β-K2SO4-type Rb2ZnBr4, (010) face, top layer Br, then Rb2ZnBr2 | r²SCAN+rVV10 | γ_surf 0.18 J m-2
hexagonal BaGaGe (P63/mmc), (10-14) face, top layer GaGe, then GaGe and 4 Ba | r2SCAN | γ_surf 0.52 J m-2
orthorhombic Ti2NbSi6 (C222), (010) face, top layer a half layer of Nb, then 2 Si | r2SCAN | γ_surf 2.14 J m-2
Ca3Ti2O7 (I4/mmm), (100) surface, ending in Ca3Ti2O7 over Ca3Ti2O7 | r2SCAN | γ_surf 1.07 J m-2
monoclinic RhSi3P3 (P21), (001) face, top layer P, then SiP | r2SCAN | γ_surf 1.23 J m-2
cubic HoAu (Pm-3m), (100) face, top layer a half layer of Au, then Ho | r2SCAN | γ_surf 1.27 J m-2
monoclinic ZrGe2O6 (C2/c), (110) face, top layer GeO2, then O | r2SCAN | γ_surf 0.86 J m-2
rhombohedral Y6IrO12 (R-3), (10-11) face, top layer O, then O and Y | r2SCAN | γ_surf 1.53 J m-2
tetragonal Sr3In2O6 (I4/mmm), (001) face, top layer O, then Sr | r2SCAN | γ_surf 0.91 J m-2
D019 Mn3Ge, (10-11) face, top layer 2 Mn, then MnGe | r2SCAN | γ_surf 1.49 J m-2
orthorhombic BiMnS2Cl (Pnma), (101) face, top layer Cl, then S | r2SCAN | γ_surf 0.25 J m-2
fcc Cs, (100) face, top layer Cs, then Cs | r2SCAN | γ_surf 0.07 J m-2
rhombohedral ZnAlAsS (R3m), (11-20) face, top layer ZnAlAsS, then ZnAlAsS | r2SCAN | γ_surf 0.65 J m-2
GeAs2Se4 (R-3m), (0001) surface, ending in Se over As | r²SCAN+rVV10 | γ_surf 0.17 J m-2
monoclinic RbCrV2O7 (P2/c), (100) face, top layer a half layer of Rb, then O | r²SCAN+U | γ_surf 0.29 J m-2
orthorhombic Al10Ge2O19 (Cmc21), (110) face, top layer AlO2, then AlO, AlO2 and AlO2 | r2SCAN | γ_surf 1.49 J m-2